With HSE06, we obtain for a Pd(Si) center in β-SiC (atoms exchanged with reservoirs of the pure elements) (remark: a hybrid suits this metal reservoir poorly; not checked against measurements) an energy of defect formation with the Fermi level at the gap centre of 5.63 eV, a ground-state defect charge for E_F − E_V = E_g/2 of 0.00 e, a defect formation energy of the +2 charge state for E_F at the valence band edge of 4.11 eV, a defect formation energy of the +1 charge state for E_F at the valence band edge of 4.61 eV, a defect formation energy of the 0 charge state for E_F at the valence band edge of 5.63 eV and a defect formation energy of the -1 charge state for E_F at the valence band edge of 7.17 eV.